r2SCAN+U run on Cr₄Li₃O₈ (space group R3̄m) finished: electron mass (in the ab plane) = 20 m_e, electron mass (along c) = 27 m_e
r2SCAN meta-GGA run on AgCrHfS₄ (space group P2/m) finished: electrons per atom (filled shells, Ag 4d) = 9.8, band centre from the valence band top (filled shells, Ag 4d) = -3.34 eV, electrons per atom (filled shells, Cr 3d) = 4.7, band centre from the valence band top (filled shells, Cr 3d) = -2.32 eV, electrons per atom (filled shells, Hf 5d) = 2.6, electrons per atom (filled shells, S 3p) = 4.7
r2SCAN+rVV10 run on C2H2BF3IN (space group P21/c) finished: calculated least direct gap with spin-orbit coupling = 2.90 eV
r2SCAN meta-GGA run on GePt₃ (space group I4/mcm) finished: plasma frequency = 1.79 eV, rms Fermi velocity = 3.47 ×10⁵ m/s, resistivity times mean free path = 58.2 ×10⁻¹⁶ Ω m², lowest plasma frequency = 1.66 eV, highest plasma frequency = 1.85 eV, resistivity times mean free path along best axis = 57.0 ×10⁻¹⁶ Ω m²